Calculated properties

Pb2MgUO6 (P21/c) was studied in HSE06 hybrid DFT, where its complexity factor of the electrons in HSE06 equals 1.6, its electron mass in HSE06, in the lightest direction equals 4.82 mₑ, its electron mass in HSE06, in the heaviest direction equals 10.53 mₑ, its least vertical distance from the electrons' band to the next, near its edge, in HSE06 equals 0.04 eV, its assured complexity factor of the electrons in HSE06 equals 1.6 and its assured density-of-states mass of the electrons in HSE06 equals 6.88 mₑ.
a molybdenum triboride(101̄4) slab (R3̄m, no. 166) was studied in r2SCAN meta-GGA, where its surface energy equals 3.20 J/m2.
LiLa₂RuO₆ (lithium lanthanum ruthenium oxide) (P2₁/c, no. 14) was studied in HSE06 hybrid DFT, where its calculated band gap equals 2.55 eV.
Within r2SCAN+rVV10, the neutral point defect V_Mg in ordered Mg₀.₅Hg₀.₅Se (Pmn2₁, no. 31) is found to have a change of the net moment by a vacancy of 0.00 μB.
Within r2SCAN, against HSE06's band edges, the point defect C_N in ordered Ga₀.₂₅Al₀.₇₅N (Pm, no. 6) is found to have a defect's donor level, below the conduction-band bottom of 4.14 eV, a depth of C's deepest level of 1.66 eV and a defect's acceptor level, above the valence-band top of 1.66 eV.
The (11-3) surface of LuNiO3 (Pnma) was studied in r2SCAN meta-GGA, where its surface energy equals 1.53 J/m2.
Within r2SCAN meta-GGA, Ta3SiN (Cmcm) is found to have an elongation of the equilibrium shape of 1.48, a flatness of the equilibrium shape of 1.03, a share of the equilibrium shape on its main form of face of 66 %, a mean surface energy of the equilibrium shape of 1.888 J/m², a formation energy of a 5 nm particle of -0.613 eV per atom and a sphericity of the equilibrium shape of 0.86.
AcSnSe₃ (actinium tin selenide) (P2₁/c, no. 14) was studied in r2SCAN+rVV10, where its density equals 6.43 g/cm³, its energy above competing phases equals 110 meV/atom and its cohesive energy equals 4.40 eV/atom.
The (0001) surface of Hg2In2S (R-3m) was studied in r2SCAN+rVV10, where its work function equals 4.48 eV.
Within r2SCAN+rVV10, cubic Cs3AlF6 (Fm-3m) is found to have a shear modulus of 15 GPa and a Young's modulus of 39 GPa.
Zr₂Ni₃Ge₄ (zirconium nickel germanide) (Cmce, no. 64) was studied in r2SCAN meta-GGA, where its shear modulus equals 79 GPa and its Young's modulus equals 203 GPa.
C6H12O (Pc) was studied in r2SCAN+rVV10, where its energy of formation equals -0.27 eV/atom.
Within r2SCAN+rVV10, InSiTe₃ (R3̄, no. 148) is found to have a bulk modulus of 27 GPa.
intermetallic CaNi₅ (P6/mmm, no. 191) was studied in r2SCAN meta-GGA, where its volume equals 13.3 Å³/atom.
Within r2SCAN meta-GGA, the (103) surface of KCu4S3 (P4/mmm) (remark: perhaps lowered by a distortion) is found to have a surface energy of 0.32 J/m2.
Within r2SCAN meta-GGA, Ca2Ga2GeO7 (P-421m) is found to have a density of 4.18 g/cm³, an energy above competing phases of 33 meV/atom and a cohesive energy of 5.28 eV/atom.
Within HSE06 hybrid DFT, HfSn₂O₆ (hafnium tin oxide) (Pnnm, no. 58) is found to have a calculated band gap of 3.70 eV.
The (0001) surface plane of CdSn₂As₂ (cadmium tin arsenide) (R3̄m, no. 166) was studied in r2SCAN meta-GGA, where its work function equals 4.43 eV.
The (101) surface plane of MgPd₆Sb (magnesium palladium antimonide) (P4/mmm, no. 123) was studied in r2SCAN meta-GGA, where its work function equals 4.46 eV.
La₈Ir₂₄Al₁₅Ge (lanthanum iridium aluminum germanide) (Cmm2, no. 35) was studied in r2SCAN meta-GGA, where its energy of formation equals -0.92 eV/atom.
F₄₈Mo₇S (Im3̄m, no. 229) (start: r²SCAN) was studied in GW (G0W0@r2SCAN), where its calculated band gap equals 8.88 eV.
Within G0W0 with spin-orbit coupling, ordered Mg₀.₂₅Hg₀.₇₅Te (P4̄3m, no. 215) is found to have a calculated band gap of 0.56 eV.
The (210) surface plane of vysotskite (palladium sulfide) (P4₂/m, no. 84) was studied in r2SCAN meta-GGA, where its surface energy equals 0.97 J/m2.
Within HSE06 hybrid DFT, SrAgTeF (P4/nmm) is found to have a calculated least direct gap of 2.29 eV.
Within r2SCAN+rVV10, Pd₂BiTe (palladium bismuth telluride) (P6̄m2, no. 187) is found to have an energy of formation of -0.36 eV/atom.
Ca3In2Ge3O12 (Ia-3d) was studied in r2SCAN meta-GGA, where its net moment equals 0.00 μB/atom.
Within r2SCAN meta-GGA, intermetallic Ho₂Pd₃Al₉ (Cmcm, no. 63) is found to have a density of 6.30 g/cm³, an energy above competing phases of 14 meV/atom and a states at Fermi level of 0.50 per eV per atom.
Er₂O₁₁Te₄ (C2/c, no. 15) was studied in r2SCAN meta-GGA (remark: 4f levels left out), where its calculated band gap equals 3.81 eV.
Er₂I₂Si (R3̄m, no. 166) was studied in HSE06+D3, where its energy of formation equals -1.31 eV/atom.
The (001) surface plane of Zr₂Ti₃Si₄ (zirconium titanium silicide) (P2₁/c, no. 14) was studied in r2SCAN meta-GGA, where its work function equals 3.64 eV.
Within r2SCAN meta-GGA, La3Ti2N6 (I4/mmm) is found to have a density of 6.19 g/cm³, an energy above competing phases of -62 meV/atom, a cohesive energy of 6.17 eV/atom and a states at Fermi level of 0.24 per eV per atom.
Cs₂ZrSe₃ (cesium zirconium selenide) (Cmcm, no. 63) was studied in r2SCAN+rVV10, where its shear modulus equals 10 GPa and its Young's modulus equals 25 GPa.